Compound  Symmetry  System  Theory  Remark  Result
rhombohedral Pt4 Rh1  R-3m  (0001) face, slab thickness = 11.2 Å  HSE06  doubtful: it includes the strain energy of another functional's geometry  specific surface energy 1.43 J/m²
TiAl3N4  I4/mmm  (100) surface, 8.2 Å film  r2SCAN  -  workfunction 2.01 eV
PdCu4Zn5  -  (110) film, about 8 Å thick  SG4  doubtful  density of states within about 0.2 eV of the Fermi energy 0.414 states/eV per atom
trigonal Hg1 S4 Zn3  P3m1  (11-20) face, slab thickness = 3.9 Å  PBEsol  -  electron affinity (EA) 3.66 eV